DFT results

r2SCAN predicts that oxygen vacancy in low-density amorphous InGaZnO4 (5.53 g/cm³) (realization no. 8 of the 168-atom cell, electron chemical potential at the CBM, atomic reference ½O2) (remark: a learned potential made the glass; not checked against measurements) has a formation energy at the most stable site (charge +2) of 2.64 eV and a formation energy at the most stable site (charge 0) of 2.80 eV.